Calculated properties

- TlVF6 (R-3m, no. 166): r2SCAN wavenumber of the lowest-lying optical phonon at the Brillouin zone centre (negative if imaginary) -40.94 cm-1